First-principles data

Compound; Symmetry; System; Theory; Remark; Result
low quartz (silicon dioxide); -; Se-for-O substitution, defect charge of 0; r2SCAN; -; q_Bader(O) for one atom 5.3 Å from the defect center -1.62 e
hydroxylated α-Al2O3(0001) slab carrying 15.3 bridging OH groups per square nanometer of surface; -; "O atom (in C2H6AlO3; bonded to O and Al; accepting an H bond from O) of the adsorbed product of the step O-AlMe2* + O3 → O-AlMe(OOOMe)* (earlier: AlMe3 monomer binds at O-H and loses Me as CH4), 0.73 nm⁻² coverage"; r²SCAN on r²SCAN+rVV10 geometries; the product may have lower forms; "net Bader charge of the oxygen atom in the ground state -0.73 e; Bader charge on O in the core-hole state, including the charge of the hole -0.39 e; core-hole-induced increase in the adsorbate's Bader electron count (overestimates CT) 0.13"
β-Ga2O3; C2/m; Ge on Ga's site next to interstitial O, charge +1, on the Ga site with 6 O at 1.94 to 2.08 Å and the O site with 3 Ga at 1.84 to 1.94 Å, atom: O with 1 O at 1.43 Å and 2 Ga at 1.87 to 1.93 Å, bonded to the defect's own O; r2SCAN; -; "net Bader charge on O in the ground state -0.72 e; Bader charge difference Δq of O (defective minus pristine crystal) 0.58 e"
bare m-HfO2(-111) surface; -; "O atom (in C5HF6O2; bonded to C, and to Hf of the surface; one of 2 alike) of reacted hexafluoroacetylacetone (enol) (split into C5HF6O2 (on Hf) and H (on O)), 0.76 nm⁻² coverage"; r²SCAN on r²SCAN+rVV10 geometries; other products may be lower; "net Bader charge of the oxygen atom in the ground state -1.20 e; spread of the O 1s initial-state shifts across like atoms (highest minus lowest) 0.09 eV"